Simulation summary

formula & system & theory & CIE b* & C* & solar absorptance of a flat surface [%] & luminous transmittance in daylight (10 nm film) [%] & hyperbolic bandwidth [eV] & difference in reflectivity between polarization directions at a wavelength of 633 nm [points] \\
\hline
413 MAX phase AlTi$_{4}$N$_{3}$ & wavelength: 633, thickness: 10 & DFT (r2SCAN) & 10 & 10 & 39 & 22 & 0.00 & 10 \\